First-principles data

- biaxially strained H-covered Si(001)-(2×1), ε = +1.5%, neutral Pb atom on Si's site, 2.44 nm² surface cell: ωB97M-V//r²SCAN+rVV10 (remark: r2SCAN+rVV10 missed its lab check) E(layer 6) − E(layer 9) -0.01 eV
- H-covered diamond(001)-2×1, neutral Si atom on C's site, 1.01 nm² cell: r²SCAN+rVV10 (remark: this method missed its lab check) E(layer 6) − E(layer 9) -0.02 eV
- biaxially strained H-covered Si(001)-(2×1), ε = +3.0%, neutral S atom on Si's site, 2.51 nm² surface cell: rev-vdW-DF2//r²SCAN+rVV10 (remark: r2SCAN+rVV10 missed its lab check; may include the trapping of the dopant's carrier; the dopant has lost some of that site's bonds) E(layer 6) − E(layer 9) 0.01 eV
- clean Si(001)-2×1, strained by +1.5% in its plane, neutral Bi atom on Si's site, 2.44 nm² cell: RPBE//r²SCAN+rVV10 (remark: r2SCAN+rVV10 missed its lab check; the reference's carrier lies at the surface, so it depends on that one's depth) E(layer 6) − E(layer 9) -0.13 eV
- H-saturated Si(001)-(2×1) surface, neutral Ga atom on Si's site, 2.36 nm² supercell: RPBE//r²SCAN+rVV10 (remark: r2SCAN+rVV10 missed its lab check; a state is metallic, and so sensitive to the k-mesh) ΔE_seg, 9th-to-6th-layer, negative = favorable -0.01 eV, segregation energy from the ninth atomic layer to the top atomic layer, with that site's H gone to the gas as ½ H2 (negative if favourable) -0.37 eV